First-principles data

r²SCAN run on amorphous InGaZnO4 (cooled at 3 K/ps), O atom (bonded to 1 In and 2 Ga; 3.16 Å from the defect) at an O vacancy (charge 0; the missing O was bonded to 2 Ga and 2 Zn; nearest metals Ga at 1.5 Å, Zn at 1.8 Å, Zn at 1.9 Å, Ga at 2.4 Å and Zn at 3.5 Å) (remark: such values missed their lab check; a learned potential made the glass; the sign means little, as η is near 1) finished: quadrupole coupling C_Q of ¹⁷O = 4.60 MHz, field-gradient asymmetry η = 0.99